At the rev-vdW-DF2 level, CrSb3Se6S2 (C2/m) shows a volume of 25 Å³/atom. At the PBEsol level, CaLaLiIn (P42/mmc) shows a volume of 28 Å³/atom. According to PBEsol, monoclinic Co-Pd-Pt compound Co4PdPt3 (Cm, #8) has a volume of 13 Å³/atom. At the PET-OMat-S (machine-learned potential) level, triclinic Ru-Ir-Ni-Al compound RuIrNi3Al5 (P1, #1) shows a volume of 14 Å³/atom. At the r2SCAN level, monoclinic BaGeNa2SSe3 (Cm, #8) (+2% (001) biaxial strain) shows a volume of 28 Å³/atom. At the r2SCAN level, rhombohedral scandium aluminum gallium nitride Sc5AlGaN7 (R3m, #160) (-1.5% (0001) biaxial strain) shows a volume of 10 Å³/atom. According to SevenNet-0 (machine-learned potential), Mg2Au3Ag4 (C2/m) (at 10 GPa) has a volume of 17 Å³/atom. At the PET-OMat-S (machine-learned potential) level, monoclinic In2S2ScSi (C2/c, #15) (at a pressure of 2 GPa) shows a volume of 22 Å³/atom. According to PBEsol, tetragonal CCl6Sr6Te (P4/mmm, #123) has a volume of 30 Å³/atom. According to PBEsol, monoclinic C4H7I2NTe2 (Cc, #9) has a volume of 17 Å³/atom. At the PET-OMAD-S (machine-learned potential) level, HfScCu2Si2 (P21/m) (+1.2% biaxial strain in the (100) plane) shows a volume of 15 Å³/atom. At the vdW-DF2 level, inverse perovskite OSnSr3 shows a volume of 29 Å³/atom. At the PBEsol level, tetragonal GeI4K2 (I4/mmm, #139) shows a volume of 42 Å³/atom. According to AM05, hexagonal Sr-Au-Ga compound SrAu3Ga2 (P6/mmm, #191) has a volume of 20 Å³/atom. At the GFN1-xTB (tight binding) level, trigonal HgPb5SeTe5 (P3m1, #156) shows a volume of 29 Å³/atom. According to PET-OMat-S (machine-learned potential), tetragonal Pt-Pd-Cu compound PtPd2Cu9 (P4/mmm, #123) (under uniaxial strain of -3% in the [100] direction) has a volume of 13 Å³/atom. At the PBEsol level, Ge8Bi2AsP3 (Pm) shows a volume of 20 Å³/atom. According to r2SCAN, Gd2Fe2O3Se2 (I4/mmm) has a volume of 16 Å³/atom. According to PBEsol, cubic Mo-Rh compound Mo3Rh (Pm-3n, #223) has a volume of 15 Å³/atom. According to PBEsol, tetragonal gold gallium antimonide Au4Ga3Sb (I4/mmm, #139) has a volume of 20 Å³/atom. At the r2SCAN level, tetragonal ClGdS (P4/nmm, #129) shows a volume of 22 Å³/atom. At the PBEsol level, orthorhombic lead cadmium tin telluride Pb2CdSnTe4 (Cccm, #66) shows a volume of 31 Å³/atom. According to PBEsol, orthorhombic GePt2Sn (Fdd2, #43) has a volume of 18 Å³/atom. According to MACE-MPA-0 (machine-learned potential), monoclinic Mn-Pt-Co compound MnPt2Co3 (C2/m, #12) has a volume of 13 Å³/atom.